gas-phase ligand exchange between Sb(N(CH3)2)3 and SiH2Cl2 giving Sb(N(CH3)2)2Cl and SiH2ClN(CH3)2
functional: transition-state theory with Eckart tunneling on r²SCAN-D4//ωB97X-D3(BJ)
remark: not checked against measurements; part of the path wasn't followed, so the barrier may be higher; a lower saddle may exist; overstated, as the saddle lies below the reactants
log₁₀ of the rate coefficient in cm³ molecule⁻¹ s⁻¹ at 100 °C in the high-pressure limit: -18.3
log₁₀ of the rate coefficient in cm³ molecule⁻¹ s⁻¹ at 200 °C in the high-pressure limit: -17.9
log₁₀ of the rate coefficient in cm³ molecule⁻¹ s⁻¹ at 300 °C in the high-pressure limit: -17.6
log₁₀ of the rate coefficient in cm³ molecule⁻¹ s⁻¹ at 400 °C in the high-pressure limit: -17.4